First-principles data

Co(iPr-dad)2/purge/SiH4/purge thermal ALD sequence for CoSi2 on CoSi2(111) (Si termination), doses: 10 Pa for 2 s then 100 Pa for 10 s, with 5 s purges, iPr-dad: 1,4-diisopropyl-1,4-diazabutadiene
functional: a mean-field microkinetic model on rev-vdW-DF2 (worse than guessing on published processes)
remark: this model missed its lab check; growth from the precursor alone may be false; the model has no sink for the precursor's carbon, so any that stays limits growth; no growth of CoSi2, with solid Si3N4 favoured; that may be false, as this functional puts deposition too far uphill
net growth per cycle (GPC) of Co at 200 °C: 0.00 atoms/nm²
net growth per cycle (GPC) of Si at 200 °C: 0.00 atoms/nm²
net growth per cycle (GPC) of Co at 300 °C: 0.00 atoms/nm²
net growth per cycle (GPC) of Si at 300 °C: 0.00 atoms/nm²
net growth per cycle (GPC) of Co at 400 °C: 0.00 atoms/nm²
net growth per cycle (GPC) of Si at 400 °C: 0.00 atoms/nm²